Simulation summary

Ta$_3$V$_2$W$_4$ in P$\bar{3}$m1 by r2SCAN → width of the photon-energy range with hyperbolic dispersion 0.00 eV, average imaginary part of the interband relative permittivity (800–2500 nm) 33
La$_4$SbPSe$_2$ in P2/m by r²SCAN+rVV10 → width of the photon-energy range with hyperbolic dispersion 0.00 eV, average imaginary part of the interband relative permittivity (800–2500 nm) 3.2
ScMg2Ga3 in P4/mmm by r2SCAN → width of the photon-energy range with hyperbolic dispersion 0.00 eV, average imaginary part of the interband relative permittivity (800–2500 nm) 56
InGa$_6$Al in Amm2 by r2SCAN → width of the photon-energy range with hyperbolic dispersion 0.00 eV, average imaginary part of the interband relative permittivity (800–2500 nm) 74
YCu$_2$Al$_9$ in I4$_1$/amd by r2SCAN → width of the photon-energy range with hyperbolic dispersion 0.00 eV, average imaginary part of the interband relative permittivity (800–2500 nm) 97
NiAuIn$_4$ in P4/mmm by r2SCAN → width of the photon-energy range with hyperbolic dispersion 0.00 eV, average imaginary part of the interband relative permittivity (800–2500 nm) 23
ZrTa$_{14}$Nb in Cmmm by r2SCAN → width of the photon-energy range with hyperbolic dispersion 0.00 eV, average imaginary part of the interband relative permittivity (800–2500 nm) 15
Au$_2$Zn$_3$ in Fdd2 by r2SCAN → width of the photon-energy range with hyperbolic dispersion 0.00 eV, average imaginary part of the interband relative permittivity (800–2500 nm) 66
LaMg$_{11}$In in C2/m by r2SCAN → width of the photon-energy range with hyperbolic dispersion 0.00 eV, average imaginary part of the interband relative permittivity (800–2500 nm) 61
Cu8ZnGe2 in Immm by r2SCAN → width of the photon-energy range with hyperbolic dispersion 0.00 eV, average imaginary part of the interband relative permittivity (800–2500 nm) 46
Dy$_2$Ni$_{12}$P$_7$ in P$\bar{6}$ by r2SCAN → width of the photon-energy range with hyperbolic dispersion 0.00 eV, average imaginary part of the interband relative permittivity (800–2500 nm) 42
Ba$_3$Au$_2$Al$_3$ in Cmcm by r2SCAN → width of the photon-energy range with hyperbolic dispersion 0.00 eV, average imaginary part of the interband relative permittivity (800–2500 nm) 30